Formula; Case; Method; Remark; ε_vert(+2→+1) − E_VBM(monoclinic ZrO2) [eV]; Ionic relaxation energy in charge state +1 after a vertical transition from charge state +2 [eV]; ε_vert(+1→+2) − E_VBM(monoclinic ZrO2) [eV]; Ionic relaxation energy in charge state +2 after a vertical transition from charge state +1 [eV]; Mass-weighted distortion ΔQ (+2/+1) [amu^½ Å]
O vacancy in the near-interface region of crystalline monoclinic ZrO2(001) on amorphous SiO2; interface 2 + 5.9 Å into m-ZrO2, 3 zirconium neighbours; hybrid DFT (HSE06); "one site in one model; this method missed its lab check"; 4.91; 1.14; 2.53; 1.24; 2.9